First-principles data

Compound  Space group  System  Method  Remark  Result  measured
CrB-type NdPt  -  -  r²SCAN  4f moments left out  net spin moment 0.0 μ_B/atom  -
Ni5InAl4  P4/mmm, No. 123  (111) face, non-spin-polarized  r²SCAN  -  surface formation energy 1.6 J/m²  -
PrMg2Ni7Al2  R-3m, No. 166  (10-11) face, non-spin-polarized  r²SCAN  -  workfunction 3.2 eV  -
AsPO5  P2_12_12_1, No. 19  -  HSE  -  calculated lowest direct bandgap 4.50 eV; calculated band gap including spin-orbit coupling 4.50 eV; ρ 3.91 g/cm^3; energy relative to competing phases -64 meV/atom  -
thiogallate-type CdAl2S4  -  neutral missing S atom, S-rich chemical potentials  HSE  -  defect formation enthalpy ΔH_f 3.6 eV  -
LiCuIn4  I4/mcm, No. 140  (001) face  r²SCAN  on (001), C next to Li, O to In and Li  CO2 dissociation barrier relative to the adsorbed molecule at the r2SCAN level 1.43 eV; energy barrier for dissociating gaseous CO2 on the surface (r²SCAN) 1.154 eV; r2SCAN final-state (FS) energy of CO2 split into neighbouring adsorbates 0.57 eV; DFT-r2SCAN transition-state energy for bond cleavage in CO2 1.15 eV  -
Na3YBr6  P2_1/c, No. 14  interstitial H  r2SCAN+rVV10, against HSE06's band edges  -  min(E_T − E_V, E_C − E_T) for the deepest defect level 2.58 eV; donor ionization energy 2.58 eV; energy of the defect's acceptor level (E_VBM = 0) 2.97 eV; ΔE_form(H_i, q = +1) at the VBM -0.61 eV  -
Gd2ZrN3  P-3m1, No. 164  (10-13) face  r²SCAN  -  surface formation energy 1.5 J/m²  -
Ba4GeSiS8  Pmc2_1, No. 26  K dopant on a Ba site  the study of a defect (r2SCAN+rVV10, along one configuration coordinate)  -  Huang–Rhys parameter S of the defect center 20.9  -
La3Mn2Sb3O14  R-3m  -  HSE  -  calculated lowest direct bandgap 2.57 eV; ρ 6.34 g/cm^3; energy relative to competing phases -21 meV/atom  -
tetragonal BaMoO4  -  -  HSE  -  calculated bandgap energy 5.6 eV  optical gap = 4.5 eV (scheelite, powder, ball-milled 5 h at 500 rpm, crystallite size 24 nm, UV-Vis absorption)
ZrAs  P2_13, No. 198  -  r²SCAN  -  net spin moment 0.0 μ_B/atom  -
Zr8Ga4CN3  P-3m1  (01-11) surface  r²SCAN  -  surface formation energy 1.8 J/m²  -
Tm2Ni2In  Cmmm, No. 65  (010) face  RPA, on RPBE's structures  -  RPA adsorption energy of CO -1.72 eV  -
DyNbO4  I41/a  interstitial H  derived from the study of a defect (r2SCAN, against HSE06's band edges), and from the study of self-trapping (r2SCAN, with the carrier's self-interaction removed)  -  energy cost of replacing a hole with a proton -1.41 eV  -
Ca2Mg2P3  C2/m  -  r2SCAN+rVV10  -  V/N 22 Å^3/atom  -